[r²SCAN] BMg(0001) (R-3m, rhombohedral): WF = 4.23 eV
[strained cells' stresses (r2SCAN+rVV10)] As3SbTe6 (P21/m, monoclinic): P-wave modulus M as provided to AMSET = 36 GPa
[r²SCAN] GdPb (P4/mmm, tetragonal): total magnetic moment per atom = 0.00 Bohr magnetons per atom
[r²SCAN] Fe6Ga6Zr (Immm, orthorhombic): highest magnetic moment on any atom = 2.56 μ_B, magnetization = 0.90 T, spin polarization ratio at the Fermi energy (absolute value) = 42 %, energy of the lowest non-ferromagnetic order relative to the ferromagnetic state = 25 meV per magnetic atom
[HSE06] Cu2GeS2Te2Zn (P1, triclinic): calculated minimum direct energy gap = 1.25 eV
[r²SCAN] S2Se2Y3 (C2/m, monoclinic): E_form = -2.29 eV/atom
[LDA] MoCr3 (Cmcm): density ρ = 8.74 g/cm3, E_compound − E_competing phases = 75 meV atom⁻¹, electronic DOS g(EF) = 0.72 per eV per atom
[r²SCAN] BiO5SrV(01-1) (P-1, triclinic): surface energy σ = 0.56 J/m2
[r2SCAN+U] MnO6Ti2Zn (R3, rhombohedral): calculated minimum direct energy gap = 2.51 eV
[G0W0 with spin-orbit coupling] ordered Ga0.2Al0.8Sb (Imm2, orthorhombic): calculated Eg = 1.57 eV; vs observed: Ga0.2Al0.8Sb (alloy, F-43m): band gap 1.49 eV (300 K, cast ingot, p-type 8.6e17 to 2.8e18 cm-3, optical)
[r²SCAN] PbSSc2 (R3m, rhombohedral): density ρ = 6.40 g/cm3, E_compound − E_competing phases = 50 meV atom⁻¹, cohesive energy Ec = 4.76 eV/atom, electronic DOS g(EF) = 0.56 per eV per atom
[r²SCAN] CaCuAs (P63/mmc): bulk elastic modulus = 71 GPa
[r²SCAN] Ta3C2 (Immm), (001) surface: WF = 4.07 eV
[r²SCAN] NbO5Ta(201) (Pnma, orthorhombic) (remark: may be polar): surface energy σ = 1.33 J/m2
[r²SCAN] CSiTa3 (Cmcm, orthorhombic): width of the photon-energy range with indefinite permittivity = 0.00 eV, chroma C* = 4, CIELAB L* = 76.6, a* (+ red, − green) = 4, b* color value (+ yellow, − blue) = 1, smallest principal plasma frequency ħω_p = 3.23 eV
[r²SCAN] CeMg2Si2-type As2BaPd2: total magnetic moment per atom = 0.00 Bohr magnetons per atom
[r²SCAN] Au2InGa (Pmmn): cell volume per atom = 20.4 A^3/atom
[r2SCAN+rVV10, from the Fermi surface] Pb2Pt3Te2 (Pmmn, orthorhombic): ⟨ħω_p⟩ = 3.14 eV
[r²SCAN] Sc2SrTe4 (Pnma, orthorhombic): κ_lat along the a axis at 300 K from the phonon Boltzmann equation in r2SCAN = 1.15 W m-1 K-1, b-axis κl at T = 300 K obtained by solving the BTE with the r²SCAN functional = 2.70 W m-1 K-1, lattice thermal conductivity along [001] at 300 K obtained by solving the BTE with r2SCAN force constants = 1.44 W m-1 K-1, Λ50 at 300 K (phonon BTE, r2SCAN) = 18.1 nm, average lattice thermal conductivity κL at 300 K without isotope scattering (Boltzmann transport equation, r2SCAN) = 1.79 W m-1 K-1, proportion of heat-carrying phonon scattering due to four-phonon interactions in an r2SCAN BTE calculation at 300 K = 10.7 %
[HSE06] Li2SiO3 (Cmc21): E_form = -2.63 eV/atom; vs observed: formation enthalpy -1649.5 kJ/mol, or -2.8493 eV/atom (orthorhombic, 298.15 K)
[r²SCAN] BFe6Ga2 (P4/mmm, tetragonal): highest magnetic moment on any atom = 2.75 μ_B, magnetization = 1.56 T, spin polarization ratio at the Fermi energy (absolute value) = 41 %, energy of the lowest non-ferromagnetic order relative to the ferromagnetic state = 51 meV per magnetic atom
[r²SCAN] Mg3Os2P2 (Cmcm, orthorhombic): cell volume per atom = 16.2 A^3/atom
[r²SCAN] GaO3Tm(11-20) (P63cm, hexagonal) (remark: 4f levels left out): ionization energy = 6.29 eV
[r²SCAN] Ag2MgMnO4 (P2/m, monoclinic): total magnetic moment per atom = 0.00 Bohr magnetons per atom